Simulation summary

DFT-r2SCAN gives Te substituting for S (7-fold site) in Na2PtS2 in Cmc21 (1 in 12) a cell parameter a of 3.584 Å, a lattice constant b of 10.46 Å, a cell length c of 11.02 Å, an average bond length at the dopant site (2 nearest neighbors) of 2.597 Å and a ΔV_atom/V_atom of 3.231 %.